Task: estimate the hybrid DFT (HSE06) result for the Si hop via Si(0)–Si(III)–O at the (110) Si/SiO2 boundary (model D, entry no. 18: r_Si–Si = 2.36 Å, θ_Si–O–Si = 129°).
Answer: defect formation energy E_form, taking the atom in crystalline silicon as the reference 2.59 eV, ΔE of the hop 0.510 eV and migration energy barrier 1.60 eV

Q: What does PET-MAD (a learned potential) give for a Σ = 13 (510) CSL boundary in copper (second configuration) whose tight site is occupied by a substitutional carbon impurity?
A: The GB segregation energy E_seg per defect is -0.78 eV, the grain boundary energy per unit area is 0.66 J/m^2 and the grain boundary expansion is 0.372 Å.

Task: estimate the hybrid DFT (HSE06) result for selenium diffusion via the O–Si⁴⁺–O path around site 21 (∠Si–O–Si = 150° and 141°) in Si(001)/SiO2 interface model B.
Answer: defect formation energy E_form, taking the atom in crystalline silicon as the reference 2.20 eV, ΔE of the hop -0.990 eV and migration energy barrier 0.42 eV

Task: estimate the r2SCAN (our DFT code, on VASP's structure) result for the Si0.5Ge0.5/amorphous Ti0.33(Si,Ge)0.67 interface (sample 4) with Sn in place of Si at site 1 of layer 4 (neighboring atoms: 1 Ge and 3 Si).
Answer: energy of segregation from the bulk -0.06 eV and ΔΦ_Bn 0.013 eV

Task: estimate the HSE06 + SOC result for P substituting for Si in plane 4 (site 4, 4 Si neighbors) at the a-Ti0.50Si0.50/Si interface, sample 14.
Answer: energy of segregation from the bulk -0.39 eV and ΔΦ_Bn -0.519 eV

Task: estimate the r2SCAN (VASP, relaxed, k points: 4) result for substitutional Ga on Si site 1 (3 Ti, 2 Ge and 1 Si neighbors) in plane 1 of the amorphous Ti0.62(Si,Ge)0.38/Si0.5Ge0.5 interface (sample 3).
Answer: energy of segregation from the bulk -0.63 eV, ΔΦ_Bn -0.038 eV and volume expansion caused by the dopant 2.99 Å3

Task: estimate the a tunnelling model on HSE06 + SOC result for B_Si at the a-Ti0.50Si0.50/Si interface (wide sample 6, layer 1, site 5, nearest neighbors: 1 Ti, 4 Si).
Answer: log base 10 of the area-specific contact resistance in Ω cm² -8.71

Task: estimate the HSE06 (VASP, on a learned potential's structure) result for Rb migration along the NH–Si⁴⁺–O path (NH replacing O) in amorphous SiO2 (model A, around site 116, Si–O–Si angles of 154° and 141°).
Answer: ΔE of the hop 0.790 eV

Q: What does kinetic Monte Carlo on BEEF-vdW (VASP) give for the oxygen adlayer formed by exposing Pt(111) to 100 langmuirs of O2 at 300 K?
A: The O coverage is 0.02 ML.

Q: What does r2SCAN (VASP, on a learned potential's structure, cutoff ev: 450, mesh ang: 32) give for a Σ19(116) grain boundary in Cu with O in hole 2 and C in hole 3 and S for its roomy atom?
A: The GB segregation energy E_seg per defect is -0.47 eV.

Q: What does DFT (r2SCAN) give for the Si0.5Ge0.5/amorphous Ti0.50(Si,Ge)0.50 interface (sample 15) with Sb in place of Si at site 1 of layer 1 (neighboring atoms: 3 Ge and 1 Si)?
A: The volume expansion caused by the dopant is 9.31 Å3, the post-dopant-removal residual energy is 0.00058 eV and the absolute residual volume change after dopant removal is 0.031 Å3.

Task: estimate the r2SCAN (our DFT code, four layers) result for oxygen adsorbed on Th(111) with a subsurface Ce layer.
Answer: adsorption energy of atomic oxygen at 1/4 monolayer coverage -5.51 eV and surface-normal vibrational wavenumber of O at 1/4 ML 354 cm⁻¹